With r²SCAN+rVV10 with HSE06 band edges, we obtain for SrO(100) on a SrCO₃(101) substrate a valence offset (film less substrate) of 1.53 eV and a conduction offset (film less substrate) of -0.102 eV. Calculations on I-42d ZnGeAs2(110) on Pm-3m CsCl(110) with r²SCAN+rVV10 with HSE06 band edges yield a valence offset (film less substrate) of 1.72 eV and a conduction offset (film less substrate) of -3.84 eV. Calculations on Cu₃TaSe₄(110) on an AlSb(110) substrate with r²SCAN+rVV10 with HSE06 band edges yield a valence offset (film less substrate) of -0.755 eV and a conduction offset (film less substrate) of 0.0857 eV. Calculations on P43212 SiO2(001) on I-4 Cu2ZnSnS4(001) with r²SCAN+rVV10 with HSE06 band edges yield a valence offset (film less substrate) of -3.37 eV and a conduction offset (film less substrate) of 2.89 eV. With r²SCAN+rVV10 with HSE06 band edges, we obtain for CaGeN₂(100) on a BaMg₂P₂(101̄1) substrate a valence offset (film less substrate) of -1.38 eV and a conduction offset (film less substrate) of 0.873 eV. Calculations on I4/mmm RbAgO(100) on R-3 CaSnO3(0001) with r²SCAN+rVV10 with HSE06 band edges yield a valence offset (film less substrate) of 1.49 eV and a conduction offset (film less substrate) of -0.432 eV. Calculations on K₂O(110) on a SnO₂(110) substrate with r²SCAN+rVV10 with HSE06 band edges yield a valence offset (film less substrate) of 2.53 eV and a conduction offset (film less substrate) of 2.89 eV. With r²SCAN+rVV10 with HSE06 band edges, we obtain for Sr₄As₂O(001) on a Cu₃VSe₄(100) substrate a valence offset (film less substrate) of 0.994 eV and a conduction offset (film less substrate) of 1.05 eV. Calculations on RbAu(110) on a GaAs(110) substrate with r²SCAN+rVV10 with HSE06 band edges yield a valence offset (film less substrate) of 0.00961 eV and a conduction offset (film less substrate) of -1.12 eV. With r²SCAN+rVV10 with HSE06 band edges, we obtain for R-3m CuRhO2(10-14) on F-43m AlP(110) a valence offset (film less substrate) of -0.261 eV and a conduction offset (film less substrate) of -0.235 eV. Calculations on AlInAs₂(100) [zincblende (110)] on a PbS(100) substrate, fit 4 with r²SCAN+rVV10 with HSE06 band edges yield a valence offset (film less substrate) of 0.123 eV and a conduction offset (film less substrate) of 1.08 eV. Calculations on YInO₃(112̄0) on a BeTe(110) substrate with r²SCAN+rVV10 with HSE06 band edges yield a valence offset (film less substrate) of -2.53 eV and a conduction offset (film less substrate) of -1.34 eV.